Q: What does DFT (PBE) give for the (110) surface plane of nantokite (cuprous chloride) (slab thickness = 13.1 Å) (remark: doubtful: the cells may differ in a second way, such as a distortion that only some of them made, so their differences needn't come from the stated change)?
A: The VBM depth below vacuum is 4.52 eV.

Q: What does DFT (PBEsol) give for BiSb<sub>3</sub>Se<sub>2</sub>Te<sub>4</sub> (space group Pm) (remark: doubtful: it includes the strain energy of another functional's geometry)?
A: The formation energy is -0.15 eV atom⁻¹.

Q: What does DFT (PBEsol) give for a free-standing 2D crystal of WMoO<sub>6</sub> (space group Pm) (thickness of 2 layers) (remark: doubtful)?
A: The VBM depth below vacuum is 8.74 eV.

Task: estimate the AM05 result for LiBiO3 (space group R-3) (remark: doubtful: it includes the strain energy of another functional's geometry).
Answer: formation energy -1.17 eV atom⁻¹